Calculated properties

Crystal & Space group & Method & States at Fermi level with spin-orbit coupling [per eV per atom] \\
\hline
Pt$_{2}$Ge & I4/mmm, tetragonal & r2SCAN & 0.26 \\